DFT results

formula  space group  method  calculated electronic band gap [eV]
TlCr(PO4)2  R-3  HSE06 hybrid DFT  0.00